According to r2SCAN, the fcc Ir(111)/hcp Ru(0001) (4 atomic layers)/fcc Ir(111) stack (bottom layer first, strain ≤ 0.4%, close-packed directions parallel, both leads aligned) (remark: an idealized interface) has a layer spacing where the ruthenium meets the upper iridium of 2.17 Å and a separation of the closest Ru–Ir atom pair across the boundary between the Ru and the upper Ir of 2.68 Å.
According to r2SCAN+rVV10, the reaction SiCl3* → SiCl2* + Cl* (decomposition of an adsorbed fragment; the group's Cl moves to a surface Si atom that is two bonds from its site, and its Si atom bonds to a surface Ge atom that is two bonds from its site) at the two atoms of one dimer (Si-SiCl3 and Si-Cl) on otherwise clean Si0.5Ge0.5(001)-2×1 with its in-plane lattice constant fixed to that of Si (strain −2.0%) (2.36 nm² supercell) (remark: one random arrangement of the alloy; the reference surface relaxed to a lower form) has a d(Cl–Si) at the TS (bond formed) of 2.11 Å, a d(Si–Ge) at the TS (bond formed) of 3.65 Å, a TS bond length of the Si–Cl bond that is cleaved of 4.13 Å and a ν_i(TS), lower bound of 70 cm⁻¹.
At the BEEF-vdW on rescaled rev-vdW-DF2 geometries level, N in place of one Rh atom in the top plane of the stepped Rh(211) surface (N relaxes off the site) (remark: the same calculation in rev-vdW-DF2 missed its lab check on pure metals; metastable, as the impurity lies lower away from the site) shows a substitutional impurity formation energy (μ_N set by gaseous NH3 minus 3/2 H2, μ_Rh by bulk solid Rh) of 1.00 eV and a segregation energy relative to the equivalent site 4.5 Å below the surface (negative if this site is favored) of -2.57 eV.
According to r2SCAN+rVV10, the reaction O-H* + MoCl5 → O-MoCl4* + HCl at a full inhibitor layer of aniline (bound by aniline + OH* → C6H6N* + H2O; 2.3 per nm²), less one molecule per cell, on m-ZrO2(-111) hydroxylated with 4.5 bridging OH nm⁻² (surface cell area 1.33 nm²) (remark: not checked against measurements; its electronic state is in doubt) has an E_TS relative to the separated reactants of -2.01 eV, an E_TS − E_IS, with the adsorbed state as initial state (IS) of 0.68 eV and a ΔE‡ shift of the TS level by the inhibitor (inhibited − uninhibited, best site on each) of 0.08 eV.
According to r2SCAN+rVV10 with HSE06 band edges + a hydrogenic model with r2SCAN's band mass, Se substituting for P in AsIn4P3 (space group P-43m) (atomically ordered alloy) (remark: this method missed its lab check) has a donor level (+/0) above E_v of 1.14 eV and a donor level (+/0) below E_c of 0.01 eV.
At the transition-state theory on optB88-vdW//r2SCAN+rVV10 level, the reaction O-[C3H9Si]* + Hf(NEtMe)4 → O-Hf(NEtMe)3* + [C3H9Si]NEtMe (Hf(NEtMe)4 = tetrakis(ethylmethylamido)hafnium) at a full inhibitor layer of (dimethylamino)trimethylsilane (bound by SiMe3(NMe2) + H* → SiC3H9* + C2H7N; 2.5 per nm²) on a-HfO2 with an OH site density of 6.7 sites/nm² (1.19 nm² supercell, gas pressure 10 Pa) (remark: not checked against measurements; one patch of a glass that a learned potential made; with estimated vibrations) shows a log10 of the net rate per site in s⁻¹ at 150 °C, ignoring competing reactions of -27.8, a log10 of the net rate per site in s⁻¹ at 250 °C, ignoring competing reactions of -23.3 and a log10 of the net rate per site in s⁻¹ at 350 °C, ignoring competing reactions of -20.2.
At the r2SCAN+rVV10 level, HfCl4 adsorbed on a full inhibitor layer of (dimethylamino)trimethylsilane (bound by SiMe3(NMe2) + H* → SiC3H9* + C2H7N; 3.9 per nm²), less one molecule per cell, on a-Ta2O5 with an OH site density of 4.7 sites/nm² (surface cell area 1.27 nm²) (remark: one patch of a glass that a learned potential made; the slab has a lower form) shows a minimum interatomic distance between Cl of the adsorbed molecule and H of the substrate surface of 2.10 Å, a minimum interatomic distance between Hf of the adsorbed molecule and O of the substrate surface of 2.19 Å, a height of the precursor Hf atom above the topmost heavy atom of the undisturbed layer of 0.0 Å and a net Bader charge of the adsorbed molecule of -0.06 e.
At the r2SCAN+rVV10 level, substitutional Zn on the B site next to V_N in suspended monolayer h-BN shows a stable defect charge q (E_F = midgap) of 0.00 e.
At the r2SCAN level, polar Pca2₁ HfO2 containing In on 6.25% of cation sites together with compensating O-site vacancies on 1.56% of O sites ((001) layer biaxially strained by -2%, one Hf30In2O63 quasirandom cell, no configurational averaging) (remark: not checked against measurements) shows a unit-cell dimension a of 5.143 Å, a lattice constant b of 4.939 Å and a lattice constant c of 5.144 Å.
According to PBEsol on rescaled r2SCAN geometries, B bound to the Al vacancy in AlOs (space group Pm-3m) (8 Os and 6 Al around the boron atom) (remark: not checked against measurements; the lone vacancy reconstructs, with one Os atom moved from its own site to a site of Al) has an interstitial B–vacancy binding energy without zero-point correction (positive = attractive) of 2.26 eV and an energy released when the vacancy captures an interstitial B atom (positive if exothermic, with r²SCAN zero-point correction) of 2.36 eV.
According to r2SCAN, an O atom (bonded to 2 Ga; 3.32 Å from the defect) at an O vacancy holding one H (charge -1; as H on metal; the missing O was bonded to 3 In; nearest metals In at 1.6 Å, In at 2.1 Å, Ga at 3.1 Å, In at 3.5 Å and In at 3.6 Å) in amorphous In-Ga oxide (In:Ga = 1:1) (remark: not checked against measurements; a learned potential made the glass; it may ionize in a larger cell; metals trap two of the electrons, and in HSE06 such forms are almost never as stable as charge +1; without the cell's charged background, about 0.2 eV higher per unit of positive charge; with the core hole its sign may differ) has an initial-state ΔBE(O 1s) vs. the O mean in the defect-free film of 0.05 eV and an initial-state oxygen 1s core-electron binding energy minus that of the same atom without the defect of 0.36 eV.
According to RPBE on rescaled PBEsol geometries, the open ledge with line direction [1-100] on the (0001)-oriented surface of Ru (space group P63/mmc) (not reconstructed, height of one monolayer) (remark: not checked against measurements; not resolved from the numerical error) has a prefactor A of the repulsive energy per unit length A/w² between steps a distance w apart of 198 meV Å.